First-principles data

[hybrid DFT (HSE06)] Bi3SbTe6 (R-3m, no. 166), Pd_i defect, an ordered alloy (remark: a lower state may be missing; a further charge may be stable; this method missed its lab check): stable dopant charge state q (the only one) = 0.00 e
[r2SCAN+rVV10 with HSE06 band edges] AlGaSb2 (P-4m2, no. 115), Sc_Al defect, an ordered alloy: stable dopant charge state q (the only one) = 0.00 e
[DD-RSH-CAM] Al3GaP4 (P-43m, no. 215), B_Ga defect, an ordered alloy: stable dopant charge state q (the only one) = 0.00 e
[DD-RSH-CAM] rhombohedral Bi2Se3 (R-3m, no. 166), Er_Bi defect (remark: this method missed its lab check): stable dopant charge state q (the only one) = 0.00 e